NaTl2InCl6 [I4/m] was studied in r2SCAN+rVV10, where its energy above hull equals 5 meV/atom, its cohesive energy equals 3.16 eV/atom, its density equals 4.72 g/cm³ and its formation energy with spin-orbit coupling equals -1.488 eV/atom. Within r²SCAN, Li3Ba2NbN4 [C2/c] is found to have an electron mass (at 8° from the normal to the bc plane) of 1.1 m_e, an electron mass (along b) of 2.2 m_e and an electron mass (at 8° from c) of 2.6 m_e. Within r2SCAN+rVV10, In2ZrBr2Cl4 [C2/m] is found to have a field gradient Vzz (In) of 1.33 ×10²¹ V/m², a field gradient's asymmetry (In) of 0.63, a quadrupole coupling size (In) of 24.8 MHz, a highest NQR line (In) of 4.00 MHz, a field gradient Vzz (Zr) of 4.38 ×10²¹ V/m² and a field gradient's asymmetry (Zr) of 0.24. Within r²SCAN, TiCoPt [Cmcm] is found to have a plasma frequency of 3.71 eV, a rms Fermi velocity of 3.74 ×10⁵ m/s, a resistivity times mean free path of 14.5 ×10⁻¹⁶ Ω m², a lowest plasma frequency of 1.94 eV, a highest plasma frequency of 4.94 eV and a resistivity times mean free path along best axis of 8.18 ×10⁻¹⁶ Ω m².